Computed values

r²SCAN+rVV10 run on perovskite SrTiO3 with 4 Ca for Sr in 8 formula units, one quasi-random cell, (001) film at -2% biaxial strain, space group P42mc, pseudocubic axes a ≤ b (remark: not checked against measurements; the perovskite cell's tilts and polarity may come from its cation order; for one orientation of the dopants) finished: mean interoctahedral B–X–B bond angle = 160.8 °